Simulation summary

With DFT (PBEsol), we obtain for monoclinic Ga2AlInAsBi3 (Cm, #8) ([010] axis strained uniaxially by +1%) (remark: doubtful) a DOS near EF (about ±0.2 eV) of 0.074 states/eV per atom. Calculations on tetragonal BTiN2Cl (I-4m2, #119) with GW (G0W0 from PBE) yield a calculated VBM–CBM gap of 2.35 eV. Calculations on hexagonal BiMoF (P-6m2, #187) with DFT-LDA yield a calculated VBM–CBM gap of 0.00 eV. Calculations on monoclinic ordered Hg0.6Zn0.2Cd0.2Se0.2Te0.8 (Cm, #8) ((010) biaxial strain, ε = +1.6%) with DFT (PBE) yield a largest Se–ligand distance in the first coordination shell of 2.764 Å and a lattice strain Δd/d0 of the (010) planes of -1.258 %. Calculations on tetragonal ordered In0.2Ga0.8P (I-4, #82) with r2SCAN meta-GGA yield a calculated direct band gap of 1.969 eV. With DFT (PBE), we obtain for MgH4O2Cl2 (C2/m) (+2.25% shear strain between [001] and [010]) (remark: without LO-TO splitting) a highest-frequency Γ mode without LO–TO splitting of 3497 cm-1. With DFT (PBEsol), we obtain for rhombohedral ordered YSc0.5In0.5N2 (R3m, #160) (pressurized to 4 GPa) a relative change in volume ΔV/V0 of -2.088 %. With PBE+D3(BJ), we obtain for 1T-SnSSe a density of 5.316 g cm⁻³, an average nearest-neighbor distance of 2.640 Å, a unit cell dimension a of 3.748 Å, a c lattice constant of 5.897 Å and a mean distance between the tin site and the 6 closest atoms of 2.654 Å.